DFT results

compound & symmetry & case & theory & remark & frequency of resonant phonon scattering [THz] \\
\hline
bixbyite indium oxide & - & copper interstitial, charge state +1 & HSE06 (partly with r²SCAN force constants) + T-matrix & not checked against measurements; the defect's scattering is probably a little low; a weak resonance can come from the cell's size & 1.5 \\
diamond (carbon) & - & aluminum at a substitutional site, charge state -1 & HSE06 (partly with r²SCAN force constants) + T-matrix & not checked against measurements & 12 \\
wurtzite AlN & P63mc & Re on Al's site, charge +2, 2 unpaired electrons & PBEsol (partly with r²SCAN force constants) + T-matrix & not checked against measurements; the defect's scattering is probably a little low; a weak resonance can come from the cell's size; leaves out scattering by the defect's spin or reorientation & 2.3 \\
beta-silicon carbide & - & iodine dopant on a carbon site, charge state +3 & PBEsol (partly with r²SCAN force constants) + T-matrix & not checked against measurements; the defect's scattering is probably a little low; a weak resonance can come from the cell's size; from a small supercell, whose images affect the defect strongly & 3.7 \\
beta-silicon nitride & - & arsenic dopant on a nitrogen site, neutral defect, As relaxed away from the ideal 6h N position & HSE06 (partly with r²SCAN force constants) + T-matrix & not checked against measurements; this method makes the pure crystal's conductivity far too high & 3.3 \\
diamond cubic Si & Fd-3m & Co on Si's site, neutral, 1 unpaired electron & r²SCAN + T-matrix & not checked against measurements; leaves out scattering by the defect's spin or reorientation; rough, as its electronic state depends on the k-points & 1.7 \\
alpha-Al2O3 & R-3c & Er on Al's site, neutral & PBEsol (partly with r²SCAN force constants) + T-matrix & not checked against measurements & 2.9 \\
diamond-cubic germanium & - & lithium at a substitutional site, q = -1, 2 unpaired spins & HSE06 (partly with r²SCAN force constants) + T-matrix & not checked against measurements; leaves out scattering by the defect's spin or reorientation; rough, as its electronic state depends on the k-points; rough, as an atom is too loosely held to be harmonic & 1.2 \\
ZB gallium arsenide & - & lanthanum dopant on a gallium site, charge state 0, optimized geometry with off-center La & PBEsol (partly with r²SCAN force constants) + T-matrix & not checked against measurements; from a small supercell, whose images affect the defect strongly & 1.4 \\
zinc-blende GeSi & F-43m & Bi on Ge's site, ordered model, charge +1 & HSE06 (partly with r²SCAN force constants) + T-matrix & not checked against measurements; the real, disordered material conducts heat much less well & 2.0 \\
cubic boron nitride & F$\bar{4}$3m & gallium dopant on a boron site, electrically neutral & PBEsol (partly with r²SCAN force constants) + T-matrix & not checked against measurements & 7.1 \\
rhombohedral indium gallium zinc oxide & R3m & zirconium dopant on an indium site, ordered host, defect in charge state +1 & r²SCAN + T-matrix & not checked against measurements; the defect's scattering is probably a little low; a weak resonance can come from the cell's size; the change in the bonds probably reaches beyond the atoms calculated; the real, disordered material conducts heat much less well & 2.3 \\